First-principles data

| formula | symmetry | system | functional | remark | result |
|---|---|---|---|---|---|
| Ti-doped 2H-MoTe2 (P63/mmc) with 4.17% of Mo sites substituted (5.4×10²⁰ cm⁻³) | - | bulk, supercell with neutral dopants, fixed undoped r2SCAN+rVV10 lattice, Wyckoff site symmetry mm2, spin-orbit coupling omitted | TASK on r2SCAN+rVV10 geometries | not checked against measurements; another form is close in energy, and other methods may prefer it | energy of the conduction valley at K relative to the band edge (undoped host) 0.027 eV; change on doping in the energy of the conduction valley at K relative to the band edge 0.025 eV; depth of the valence valley at K below the valence band edge (undoped host) 0.038 eV; change on doping in the depth of the valence valley at K below the valence band edge -0.033 eV |
| 6-atom Co cluster on the bare, p(2×2)-reconstructed Si(100) surface with buckled dimers | - | no chemical reaction with the support | r2SCAN+rVV10 | this method missed its lab check; an atom lies within the surface; a larger cell may hold a lower, longer shape; rests on an intact structure that is metastable against reacting with the surface; its magnetic state differs between methods; the flat form isn't level | energy of the heaped or upright form less the flat-lying form -0.94 eV |
| α-aluminium oxide | R-3c, No. 167 | iridium in an interstitial position (Ir_i), charge 0, spin 1/2, about C1 symmetry, nucleus: O with 4 Al at 1.91 to 2.04 Å and 1 Ir at 2.36 Å, 2.36 Å from the atom with the most spin | r2SCAN on HSE06 geometries | this charge is never the stable one; in a test radical the isotropic part was over 25% off the all-electron value | isotropic ¹⁷O hyperfine coupling a -74.2 MHz; axial ¹⁷O hyperfine coupling b (A∥ = a + 2b) -10.2 MHz |
| GeH3-SiH3 + NH4⁺/F⁻ (aqueous Ge–Si cleavage, SiGe cluster model) | - | microsolvated by 3 additional H2O, c(preassociated etchant) = 1 mol/L, direct path without an adduct | r2SCAN-D4/SMD//B3LYP-D4 | this method missed its lab check; no saddle was found, so a constrained structure stands in for it | Gibbs energy of the first transition state relative to the separated reactants (Ge-F forms and Ge-Si breaks, 25 °C) 166.4 kJ/mol; Gibbs energy of the second transition state relative to the separated reactants (Ge-O forms, 25 °C) 170.0 kJ/mol |
| Rh (metallic rhodium) | Fm-3m, No. 225 | kink in the [011]-oriented step on the (100) surface, modeled as a stepped and kinked (29 -5 3) surface, not reconstructed, inter-kink distance = 10.7 Å, terrace width = 9.7 Å | r2SCAN+rVV10 on rescaled PBEsol geometries | this method missed its lab check; not converged with the slab's thickness or the k-mesh | kink formation energy 217 meV; mean distance between thermal kinks (estimated at 25 °C for independent kinks) 610 nm; mean distance between thermal kinks (estimated at 200 °C for independent kinks) 27 nm; mean distance between thermal kinks (estimated at 400 °C for independent kinks) 5.9 nm |
| C interstitial near the amorphous Al2O3/amorphous InGaZn4O7 interface | - | 2.0 Å from interface 2 in the amorphous Al2O3 layer, with 1 Al and 2 O nearest neighbors at charge +2 versus 2 Al and 1 O at charge 0 | hybrid DFT (HSE06) | one site in one model; one charge is only metastable; not converged with the cell's size; this method missed its lab check | transition level above valence band of amorphous InGaZn4O7 (+1/0) 2.62 eV; transition level below conduction band of amorphous InGaZn4O7 (+1/0) -0.15 eV; transition level above valence band of amorphous Al2O3 (+1/0) 2.61 eV; transition level below conduction band of amorphous Al2O3 (+1/0) 2.83 eV |
| (10-14) surface of NiCl2 | - | ligand transfer Cl* + Ga(CH3)3 → CH3* + GaCl(CH3)2, which hands CH3 to a top Ni atom (originally bonded to 5 Cl), 1.44 nm² surface cell | rev-vdW-DF2//r2SCAN+rVV10 | r2SCAN+rVV10 missed its lab check on barriers; a higher saddle may lie on the way; a lower path may exist; its electronic state is in doubt; the product has a lower form; the saddle may be that of another motion | overall barrier (largest rise from any state to a later one, desorption included) 1.01 eV |
| P-on-Si substitutional center near the interface of SiO2 with the polar basal planes of 4H-SiC | - | 2.3 Å into the amorphous SiO2 from interface 2, the C face, (000-1), of 4H-SiC against SiO2, at a site bonded to 1 C + 3 O | hybrid DFT (HSE06) | one site in one model; one charge is only metastable; its depth differs with its charge; this method missed its lab check; includes rebonding | mass-weighted displacement ΔQ between the charge states (+1/-1) 8.4 amu^½ Å |
| nitrided SiO2 on Si0.75Ge0.25(110) pseudomorphically strained to Si | - | Si dangling bond (backed by two Si and one Ge) (charge 0; spin moment 1 μB; 0.7 Å into the Si0.75Ge0.25 from the interface; nearest its centre are Si at 0.0 Å, Si at 2.3 Å and Si at 2.3 Å) in a stack | PBEsol on HSE06 geometries | atoms' shifts narrowly missed their lab check; one small model of the interface | initial-state Si 2p binding-energy shift caused by the defect (one atom 0.0 Å from the defect's centre) 0.13 eV; initial-state Si 2p binding-energy shift caused by the defect (mean over 2 atoms 2.3 Å from the defect's centre) 0.01 eV; initial-state Ge 2p binding-energy shift caused by the defect (one atom 2.4 Å from the defect's centre) -0.01 eV; initial-state O 1s binding-energy shift caused by the defect (one atom 3.1 Å from the defect's centre) -0.02 eV; initial-state O 1s binding-energy shift caused by the defect (one atom 3.4 Å from the defect's centre) 0.00 eV; initial-state Si 2p binding-energy shift caused by the defect (mean over 3 atoms 3.8 Å from the defect's centre) 0.01 eV |
| pristine Pt(111) | - | ordered monolayer of the thiol C11H24OS (R-SH → RS* + ½ H2, R = 11-hydroxyundecyl), 2-molecule cell, 4.28 molecules/nm² | optB88-vdW on rev-vdW-DF2 geometries | not checked against measurements | reaction energy per molecule (from the uncoated surface and the gas, negative if favourable) -2.81 eV |
| bixbyite yttrium(III) oxide | - | fluorine–calcium defect pair (FO–CaY), charge +1, spin 1/2, on the Y site with 6 O at a mean 2.28 Å, about C1 symmetry, nucleus: O with 3 Y at 2.31 to 2.55 Å and 1 Ca at 2.48 Å, with the most spin | r2SCAN on HSE06 geometries | - | quadrupole coupling eQVzz/h of ¹⁷O -11.8 MHz; net spin on the atom (in its Voronoi cell) 0.638 electrons |
| amorphous In-Ga-O with In:Ga = 1:5 | - | Ga atom (bonded to 4 O; 3.63 Å from the defect) at an O vacancy holding one H (charge +1; as H on metal; the missing O was bonded to 3 Ga; nearest metals Ga at 1.5 Å, Ga at 1.9 Å, Ga at 3.4 Å, Ga at 3.6 Å and Ga at 3.6 Å) | DFT (r2SCAN) | such values missed their lab check; a learned potential made the glass; includes a lasting rearrangement of the glass | quadrupole coupling C_Q of ⁷¹Ga 30.1 MHz; field-gradient asymmetry η 0.36 |
| bare, unpassivated (110) In0.5Ga0.5As | - | O atom (bonded to O, and to Ga of the surface) of intact adsorbed O3, coverage = 0.69/nm2 | r2SCAN ΔSCF on r2SCAN+rVV10 geometries | not checked against measurements; the alloy is an ordered stand-in; at best metastable, as a reacted form is lower; less sure, as electrons probably drifted into a level that the hole pulls down | core-level O 1s binding-energy shift (relative to O bonded to O in gaseous O3) -6.08 eV; final-state (screening) part of the O 1s shift (relative to O bonded to O in gaseous O3) -3.48 eV |
| wurtzite aluminium nitride | - | vacancy–zirconium defect pair (VN–ZrAl), charge +1, spin 1/2, about Cs symmetry, nucleus: N with 4 Al at 1.88 to 1.89 Å, 3.7 Å from the atom with the most spin, mean of 2 alike | hybrid DFT (HSE06) | - | isotropic ¹⁴N hyperfine coupling a 8.83 MHz; axial ¹⁴N hyperfine coupling b (A∥ = a + 2b) 1.44 MHz; quadrupole coupling eQVzz/h of ¹⁴N 0.21 MHz; field-gradient asymmetry η 0.42; net spin on the atom (in its Voronoi cell) 0.030 electrons; net s spin on the atom (in its PAW sphere) 0.003 electrons |
| reaction 1/2 Co2(CO)8(g) + 2 O2(g) → Co(s) + 4 CO2(g) | - | - | optB88-vdW//rev-vdW-DF2 | this method missed its lab check, putting depositions too far uphill | electronic reaction energy -9.45 eV; reaction free energy with each gas at 1 bar (200 °C) -10.05 eV; reaction free energy with each gas at 1 bar (300 °C) -10.19 eV; reaction free energy with each gas at 1 bar (400 °C) -10.33 eV |
| cubic cadmium(II) telluride | - | zirconium substituting for cadmium (ZrCd) | r2SCAN+rVV10 with HSE06 band edges | such peaks were too low in GaN | emission peak if radiative (hole capture at charge +1) 0.64 eV |
| α-cristobalite SiO2(101) with 4.9 single silanols per nm² | - | reaction Sn-O-H* + AlMe3 → Sn-O-AlMe2* + CH4 (next cycle's ligand exchange; following O-H* + SnCl4 → O-SnCl3* + HCl and then O-SnCl3* + H2O → O-SnCl2(OH)* + HCl and then O-SnCl2(OH)* + H2O → O-SnCl(OH)2* + HCl and then O-SnCl(OH)2* + H2O → O-Sn(OH)3* + HCl; the grafted Sn is bonded to one O and one OH of the surface), 1.63 nm² cell | transition-state theory on r2SCAN+rVV10 | this method missed its lab check on barriers; the starting surface has a lower form | log10 of the rate constant of crossing the barrier in s⁻¹ (from the adsorbed state, 100 °C) 5.9; log10 of the rate constant of crossing the barrier in s⁻¹ (from the adsorbed state, 200 °C) 7.3; log10 of the rate constant of crossing the barrier in s⁻¹ (from the adsorbed state, 300 °C) 8.1; log10 of the rate constant of crossing the barrier in s⁻¹ (from the adsorbed state, 400 °C) 8.8 |
| amorphous Si2N2O with 1.7 NH2, 3.4 OH and 3.4 NH per nm² | - | etch step (*N)(*O)2Si(NH2) + HF(g) + H2O(g) → (*N)(*O)SiF(NH2) + *OH + H2O(g) (HF breaking the Si-O back bond, with H2O as the proton's relay), at the Si that starts bonded to O at 1.63, O at 1.64, N at 1.71 and N at 1.72 Å, whose 1.63 Å bond breaks, 1.18 nm² cell | HSE06-D3(BJ)//r2SCAN+rVV10 | r2SCAN+rVV10 missed its lab check on barriers; a higher saddle may lie on the way; a lower path may exist; its edge-sharing tetrahedra may be unusually reactive; one patch of a glass that a learned potential made; one site of one small amorphous model; the surface is metastable, as it has a lower form | activation barrier (from the adsorbed state) 1.26 eV; transition-state energy (relative to the separated reactants) -0.35 eV; reverse barrier (from the adsorbed products) 0.75 eV |
| reaction Al(CH3)3* → Al(CH3)2* + CH3* on Ru(10-15) precovered with 1.8 acac per nm² | - | 1.69 nm² cell, acac: acetylacetonate | harmonic transition-state theory on rev-vdW-DF2 | this method missed its lab check on clean surfaces' barriers; may be too fast, as any rise to the separated fragments isn't counted | log10 of the forward rate constant in s⁻¹ (200 °C) 12.3; log10 of the forward rate constant in s⁻¹ (300 °C) 12.4; log10 of the forward rate constant in s⁻¹ (400 °C) 12.4; log10 of the reaction probability per collision from the gas (300 °C, if the layer doesn't block it) 0.0 |
| bare monoclinic HfO2(001) | - | Si atom (in C6H15O3Si; bonded to 3 O, and to O of the surface) of reacted Si(OEt)4 (split into C6H15O3Si (on Hf and O) and C2H5O (on Hf)), coverage 0.95 per nm² | r2SCAN on r2SCAN+rVV10 geometries | the surface is metastable, as it has a lower form; other products may be lower | Bader charge of Si (ground state) 3.19 e; Bader charge of Si (with the core hole, counting its charge) 3.40 e; adsorbate's gain of Bader electrons with the core hole (which overstates the charge transfer) 0.28 |
| amorphous 3:2:1 indium-gallium-zinc oxide | - | Ga atom (bonded to 4 O; to 5 O without the defect; 2.38 Å from the defect) at an O vacancy with two H 2.1 and 4.1 Å away (charge +2; as one H on metal and a hydroxyl; the missing O was bonded to 1 In and 2 Ga; the metals nearest to the vacant site are Ga at 2.4 Å, In at 2.5 Å, Ga at 2.6 Å, In at 3.2 Å and In at 3.3 Å) | DFT (r2SCAN) | not checked against measurements; a learned potential made the glass; without the cell's charged background, about 0.2 eV higher per unit of positive charge; with the core hole its sign may differ | initial-state Ga 1s binding-energy shift (relative to its element's mean in the defect-free film) 0.28 eV; initial-state Ga 1s binding-energy shift (relative to the same atom without the defect) 0.29 eV |
| reaction IrCp(CO)2* → IrCp(CO)* + CO* on Ir(100) | - | - | rev-vdW-DF2 | this method missed its lab check; it probably has a faster way to split; no saddle, as the path falls straight to the products | energy of the proposed path's top relative to the gas-phase reactant -4.59 eV |
| GaSb | F-43m | recoiling Sb atom, bonded to 4 Ga, 144-atom cell at 0 K, kicked about 3° off [110], 33° from pointing at a bonded neighbour, on a line that passes 0.2 Å from the Sb atom 4.3 Å ahead, one trajectory after a recoil of 15.7 eV | PBEsol on r2SCAN geometries | not checked against measurements | energy stored in the relaxed damage 2.85 eV |
| RuSi | Pm-3m | under a constant hydrostatic tension of 2 GPa, in tension along [100], other stresses relaxed, stress and strain counted from the hydrostatic state | DFT (r2SCAN) | past the first instability in r2SCAN | strain enthalpy (at 8.8% tensile strain) 110.0 meV/atom; strain enthalpy (at 10% tensile strain) 136.6 meV/atom; strain enthalpy (at 10.9% tensile strain) 156.4 meV/atom; strain enthalpy (at 12.5% tensile strain) 189.8 meV/atom; strain enthalpy (at 15% tensile strain) 240.3 meV/atom |